Computed values

Crystal	Space group	System	Method	Remark	Surface energy per unit area [J m-2]	experimental value
tetragonal WSi2 (110) surface	-	d_slab = 13.7 Å	PET-MAD-S 1.6 (machine-learned potential)	-	2.24	-
Al2S3	R-3c	(0001) surface, 10.9 Å film	DFT (LDA)	doubtful: it includes the strain energy of another functional's geometry	0.38	-
L12 HfRh3 (111) surface	-	d_slab = 9.1 Å	SevenNet-0 (machine-learned potential)	-	1.76	-
chalcopyrite MgSiN2 (110) surface	-	d_slab = 9.8 Å	DFT (PBE)	-	2.02	-
NiFe (001) surface	No. 10	d_slab = 14.4 Å	EAM (force field)	-	1.33	-
hexagonal HfB2 (11-20) surface	-	d_slab = 9.4 Å	PET-OMAD-S (machine-learned potential)	-	3.43	-
Ta2ZrN3 (10-10) surface	No. 189	d_slab = 13.7 Å	optB88-vdW	doubtful: it includes the strain energy of another functional's geometry	3.07	-
Pd2Ni5 (100) surface	No. 12	d_slab = 4.0 Å	DFT (LDA)	doubtful: it includes the strain energy of another functional's geometry	2.86	-
MgZn4S5	R3m	(11-20) surface, 3.9 Å film	PET-OMat-S (machine-learned potential)	-	0.34	-
stishovite (SiO2)	-	(100) facet, d_slab = 8.4 Å	DFT (PBEsol)	-	1.34	SiO2 (phase not stated): mean surface energy = 0.287 J/m² (surface free energy in vacuo)
cubic AlN (110) surface	No. 216	d_slab = 10.9 Å	r2SCAN+D3(BJ)	doubtful: it includes the strain energy of another functional's geometry	2.70	-
Ga2NP	R3m	(11-20) surface, 7.1 Å film	DFT (PBE)	-	0.44	-
delta-WN (11-20) surface	No. 187	d_slab = 8.6 Å	MACE-MPA-0 (machine-learned potential)	-	2.22	-
inverse Heusler Mn2CoAl (110) surface	-	d_slab = 6.0 Å	SCAN	doubtful: it includes the strain energy of another functional's geometry	1.94	-
InBP2 (11-20) surface	No. 160	d_slab = 3.6 Å	DFT (PBEsol)	-	0.25	-
SrBiSbO6 (11-20) surface	No. 149	d_slab = 5.4 Å	DFT (PBEsol)	-	0.98	-